1. amorphous gallium zinc oxide with an atomic Ga:Zn ratio of 1:1, O atom (bonded to 2 Ga and 1 Zn; 2.78 Å from the defect) at an O vacancy holding one H (charge -1; as H on metal; the missing O was bonded to 2 Ga and 1 Zn; nearest metals Ga at 1.8 Å, Ga at 1.8 Å, Zn at 2.4 Å, Zn at 3.0 Å and Zn at 3.3 Å): HSE06 on r2SCAN geometries (remark: such values missed their lab check; a learned potential made the glass; metals trap two of the electrons) quadrupole coupling C_Q of ¹⁷O 5.68 MHz
2. amorphous In-Ga-Zn oxide (In:Ga:Zn = 1:1:2), O atom (bonded to 2 In and 1 Zn at 1.93 to 2.07 Å), defect-free, quenched sample 7: r2SCAN with semicore states (remark: such values missed their lab check; a learned potential made the glass) quadrupole coupling C_Q of ¹⁷O 3.67 MHz
3. amorphous oxide with a metal composition of In:Ga:Zn = 1:3:2, O atom (bonded to 1 In, 1 Ga and 1 Zn; to 1 In, 1 Ga and 2 Zn without the defect; 3.40 Å from the defect) at interstitial H (charge -1; as a hydroxyl; nearest metals Ga at 2.5 Å, Zn at 2.5 Å, Zn at 2.6 Å, Ga at 2.7 Å and In at 2.9 Å): LAK on r2SCAN geometries (remark: such values missed their lab check; a learned potential made the glass; metals trap two of the electrons, and in HSE06 such forms are almost never as stable as charge +1; includes a lasting rearrangement of the glass) quadrupole coupling C_Q of ¹⁷O -4.16 MHz
4. amorphous gallium zinc oxide with an atomic Ga:Zn ratio of 5:1, O atom (neighbours Ga at 1.83 Å (which has 4 O), Ga at 1.92 Å (4 O), Ga at 1.96 Å (5 O), Zn at 2.39 Å (5 O); 3.71 Å from the defect) at an O vacancy (charge +2; the missing O was bonded to 3 Ga; nearest metals Ga at 1.9 Å, Ga at 2.6 Å, Ga at 2.8 Å, Ga at 3.0 Å and Ga at 3.0 Å): r2SCAN meta-GGA (remark: such values missed their lab check; a learned potential made the glass; includes a lasting rearrangement of the glass; the sign means little, as η is near 1) quadrupole coupling C_Q of ¹⁷O 3.31 MHz, field-gradient asymmetry η 0.99
5. amorphous gallium zinc oxide with an atomic Ga:Zn ratio of 1:2, O atom (bonded to 1 Ga and 2 Zn; 2.56 Å from the defect) at interstitial H (charge -1; as H on metal; nearest metals Zn at 1.6 Å, Zn at 1.8 Å, Ga at 3.2 Å, Ga at 3.4 Å and Zn at 3.5 Å): r2SCAN meta-GGA (remark: such values missed their lab check; a learned potential made the glass; usually not the lowest form at this charge; includes a lasting rearrangement of the glass) quadrupole coupling C_Q of ¹⁷O 4.51 MHz, field-gradient asymmetry η 0.33
6. amorphous indium gallium oxide with an atomic In:Ga ratio of 1:5, O atom (bonded to 1 In and 2 Ga; 3.34 Å from the defect) at interstitial H (charge +1; as a hydroxyl; nearest metals Ga at 2.3 Å, In at 2.6 Å, Ga at 2.7 Å, In at 2.9 Å and In at 2.9 Å): HSE06 on r2SCAN geometries (remark: such values missed their lab check; a learned potential made the glass) quadrupole coupling C_Q of ¹⁷O 6.12 MHz
7. amorphous indium zinc oxide with an atomic In:Zn ratio of 1:2, O atom (bonded to 2 In and 2 Zn; 2.92 Å from the defect) (the higher in coupling of 2 such) at an O vacancy (charge +2; the missing O was bonded to 2 In and 2 Zn; nearest metals Zn at 2.3 Å, Zn at 2.3 Å, In at 2.7 Å, In at 3.0 Å and Zn at 3.0 Å): r2SCAN meta-GGA (remark: such values missed their lab check; a learned potential made the glass; the sign means little, as η is near 1) quadrupole coupling C_Q of ¹⁷O -1.15 MHz, field-gradient asymmetry η 0.90
8. amorphous indium zinc oxide with an atomic In:Zn ratio of 1:1, O atom (bonded to 2 In and 2 Zn; 3.97 Å from the defect) at an O vacancy with one H 4.2 Å away (charge +1; as H on metal; the missing O was bonded to 3 In and 1 Zn; the metals nearest to the vacant site are In at 2.0 Å, In at 2.3 Å, In at 2.5 Å, Zn at 2.6 Å and Zn at 2.6 Å): r2SCAN meta-GGA (remark: such values missed their lab check; a learned potential made the glass) quadrupole coupling C_Q of ¹⁷O 2.75 MHz, field-gradient asymmetry η 0.54
9. amorphous oxide with a metal composition of In:Ga:Zn = 3:1:1, O atom (bonded to 3 In and 1 Zn at 1.89 to 2.32 Å), quenched, defect-free, sample ID 6: LAK on r2SCAN geometries (remark: such values missed their lab check; a learned potential made the glass) quadrupole coupling C_Q of ¹⁷O 1.72 MHz
10. amorphous indium zinc oxide with an atomic In:Zn ratio of 5:1, O atom (bonded to 4 In at 2.05 to 2.47 Å) (the lower in coupling of 2 such), quenched, defect-free, sample ID 7: LAK on r2SCAN geometries (remark: such values missed their lab check; a learned potential made the glass) quadrupole coupling C_Q of ¹⁷O -3.10 MHz
11. amorphous gallium zinc oxide with an atomic Ga:Zn ratio of 2:1, O atom (bonded to 3 Ga; 2.88 Å from the defect) at an O vacancy holding one H (charge -1; as H on metal; the missing O was bonded to 3 Ga; nearest metals Ga at 1.6 Å, Ga at 1.7 Å, Ga at 2.2 Å, Zn at 3.3 Å and Ga at 3.5 Å): HSE06 on r2SCAN geometries (remark: such values missed their lab check; a learned potential made the glass; metals trap two of the electrons) quadrupole coupling C_Q of ¹⁷O 5.58 MHz
12. amorphous In-Zn oxide (In:Zn = 1:5), O atom (bonded to 1 In and 3 Zn; 3.07 Å from the defect) at an O vacancy holding one H (charge -1; as H on metal; the missing O was bonded to 4 Zn; nearest metals Zn at 1.7 Å, Zn at 1.8 Å, Zn at 1.9 Å, Zn at 2.1 Å and Zn at 3.2 Å): LAK on r2SCAN geometries (remark: such values missed their lab check; a learned potential made the glass; it may ionize in a larger cell; metals trap two of the electrons, and in HSE06 such forms are almost never as stable as charge +1; the sign means little, as η is near 1) quadrupole coupling C_Q of ¹⁷O -1.40 MHz
13. non-crystalline InGaZnO4 formed by cooling at 3 kelvin per picosecond, O atom (bonded to 3 In and 1 Zn; 3.86 Å from the defect) at interstitial H (charge +1; as a hydroxyl; nearest metals Ga at 2.4 Å, Zn at 2.5 Å, In at 2.6 Å, In at 3.1 Å and Zn at 3.1 Å): r2SCAN meta-GGA (remark: such values missed their lab check; a learned potential made the glass) quadrupole coupling C_Q of ¹⁷O 1.64 MHz, field-gradient asymmetry η 0.77
14. amorphous indium zinc oxide with an atomic In:Zn ratio of 1:3, O atom (neighbours Zn at 1.84 Å (which has 4 O), Zn at 1.84 Å (4 O), In at 2.11 Å (4 O); H at 2.26 Å; 2.26 Å from the defect) at an O vacancy with one H 4.1 Å away (charge -1; as H on metal; the missing O was bonded to 1 In and 3 Zn; the metals nearest to the vacant site are In at 1.4 Å, Zn at 1.8 Å, Zn at 2.1 Å, Zn at 2.7 Å and Zn at 3.3 Å): HSE06 on r2SCAN geometries (remark: such values missed their lab check; a learned potential made the glass; it may ionize in a larger cell; metals trap two of the electrons, and in HSE06 such forms are almost never as stable as charge +1) quadrupole coupling C_Q of ¹⁷O 5.96 MHz, field-gradient asymmetry η 0.22
15. amorphous oxide with a metal composition of In:Ga:Zn = 1:4:1, O atom (bonded to 2 Ga and 1 Zn; 3.10 Å from the defect) at an O vacancy (charge 0; the missing O was bonded to 3 Ga; nearest metals Ga at 1.5 Å, Ga at 1.6 Å, Ga at 2.6 Å, Ga at 3.5 Å and Zn at 3.5 Å): HSE06 on r2SCAN geometries (remark: such values missed their lab check; a learned potential made the glass) quadrupole coupling C_Q of ¹⁷O 4.48 MHz
16. amorphous oxide with a metal composition of In:Ga:Zn = 5:1:6, O atom (bonded to 2 In, 1 Ga and 1 Zn at 1.86 to 2.35 Å), quenched, defect-free, sample ID 5: LAK on r2SCAN geometries (remark: such values missed their lab check; a learned potential made the glass) quadrupole coupling C_Q of ¹⁷O 2.58 MHz
17. amorphous oxide with a metal composition of In:Ga:Zn = 1:2:1, O atom (bonded to 1 In and 2 Ga at 1.81 to 2.08 Å), quenched, defect-free, sample ID 6: r2SCAN with semicore states (remark: such values missed their lab check; a learned potential made the glass) quadrupole coupling C_Q of ¹⁷O 4.86 MHz
18. amorphous oxide with a metal composition of In:Ga:Zn = 2:3:1, O atom (bonded to 1 In and 2 Ga; 2.64 Å from the defect) at an O vacancy (charge 0; the missing O was bonded to 2 Ga and 1 Zn; nearest metals Ga at 0.9 Å, Ga at 2.0 Å, Zn at 2.2 Å, Zn at 2.9 Å and Ga at 3.2 Å): LAK on r2SCAN geometries (remark: such values missed their lab check; a learned potential made the glass; includes a lasting rearrangement of the glass) quadrupole coupling C_Q of ¹⁷O -4.53 MHz
19. amorphous indium gallium oxide with an atomic In:Ga ratio of 1:2, O atom (bonded to 2 In and 1 Ga at 1.80 to 2.20 Å), quenched, defect-free, sample ID 7: LAK on r2SCAN geometries (remark: such values missed their lab check; a learned potential made the glass) quadrupole coupling C_Q of ¹⁷O 5.04 MHz
20. amorphous In-Ga-Zn oxide (In:Ga:Zn = 3:2:1), O atom (bonded to 3 In and 1 Ga at 1.87 to 2.30 Å), defect-free, quenched sample 4: LAK on r2SCAN geometries (remark: such values missed their lab check; a learned potential made the glass) quadrupole coupling C_Q of ¹⁷O 2.51 MHz
21. amorphous oxide with a metal composition of In:Ga:Zn = 1:1:4, O atom (bonded to 1 In and 3 Zn at 1.97 to 2.26 Å), quenched, defect-free, sample ID 5: LAK on r2SCAN geometries (remark: such values missed their lab check; a learned potential made the glass) quadrupole coupling C_Q of ¹⁷O 2.49 MHz
22. amorphous oxide with a metal composition of In:Ga:Zn = 4:1:1, O atom (bonded to 1 In, 1 Ga and 2 Zn; 2.89 Å from the defect) at an O vacancy with one H 3.2 Å away (charge -1; as H on metal; the missing O was bonded to 2 In, 1 Ga and 1 Zn; the metals nearest to the vacant site are Ga at 1.5 Å, In at 1.9 Å, In at 2.1 Å, Ga at 3.7 Å and In at 3.8 Å): r2SCAN meta-GGA (remark: such values missed their lab check; a learned potential made the glass; it may ionize in a larger cell; metals trap two of the electrons, and in HSE06 such forms are almost never as stable as charge +1; includes a lasting rearrangement of the glass) quadrupole coupling C_Q of ¹⁷O -2.62 MHz, field-gradient asymmetry η 0.85
23. glassy Ga2O3, O atom (bonded to 3 Ga; 3.12 Å from the defect) (the lower in coupling of 2 such) at an O vacancy (charge +2; the missing O was bonded to 3 Ga; nearest metals Ga at 1.7 Å, Ga at 2.0 Å, Ga at 2.8 Å, Ga at 3.3 Å and Ga at 3.3 Å): LAK on r2SCAN geometries (remark: such values missed their lab check; a learned potential made the glass; includes a lasting rearrangement of the glass) quadrupole coupling C_Q of ¹⁷O 3.66 MHz
24. amorphous In-Ga oxide (In:Ga = 1:1), O atom (bonded to 2 In and 1 Ga at 1.88 to 2.13 Å), defect-free, quenched sample 7: r2SCAN with semicore states (remark: such values missed their lab check; a learned potential made the glass) quadrupole coupling C_Q of ¹⁷O 6.47 MHz
25. amorphous oxide with a metal composition of In:Ga:Zn = 2:1:3, O atom (bonded to 3 In; 2.67 Å from the defect) at interstitial H (charge -1; as H on metal; nearest metals In at 1.9 Å, In at 2.0 Å, In at 3.0 Å, Zn at 3.5 Å and Zn at 3.6 Å): r2SCAN meta-GGA (remark: such values missed their lab check; a learned potential made the glass; usually not the lowest form at this charge; includes a lasting rearrangement of the glass) quadrupole coupling C_Q of ¹⁷O 5.30 MHz, field-gradient asymmetry η 0.20
26. amorphous In-Zn oxide (In:Zn = 2:1), O atom (bonded to 2 In and 2 Zn; 3.44 Å from the defect) at an O vacancy holding one H (charge +1; as H on metal; the missing O was bonded to 3 In; nearest metals In at 2.1 Å, In at 2.2 Å, In at 2.5 Å, Zn at 3.1 Å and Zn at 3.1 Å): HSE06 on r2SCAN geometries (remark: such values missed their lab check; a learned potential made the glass; the sign means little, as η is near 1) quadrupole coupling C_Q of ¹⁷O 1.98 MHz
27. amorphous gallium zinc oxide with an atomic Ga:Zn ratio of 1:5, O atom (bonded to 4 Zn; 3.48 Å from the defect) at an O vacancy holding one H (charge +1; as H on metal; the missing O was bonded to 2 Ga and 1 Zn; nearest metals Ga at 1.9 Å, Ga at 2.0 Å, Zn at 2.6 Å, Zn at 3.0 Å and Zn at 3.4 Å): HSE06 on r2SCAN geometries (remark: such values missed their lab check; a learned potential made the glass) quadrupole coupling C_Q of ¹⁷O -1.65 MHz